DFT results

formula	symmetry	method	CBM effective mass [m0]
Cl₃FHgTl₂	Immm, orthorhombic	r2SCAN+rVV10	0.57
RaCaFe4O8	P-31m	r2SCAN+U	24.00
C₁₄H₂₀O₃	P1̄, triclinic	r2SCAN+rVV10	19.00
Ca₁₁GaP₉	Iba2, orthorhombic	r²SCAN	1.90
Cl₆CsLiNb	P3̄1c, trigonal	r2SCAN+rVV10	12.00
BCl₄Fr	Pmn2₁, orthorhombic	r2SCAN+rVV10	0.46
AgCl₆Cs₂H	P4₂/mnm, tetragonal	r2SCAN+rVV10	1.70
O₆Rb₂TeZn₂	C2/m, monoclinic	r²SCAN	0.40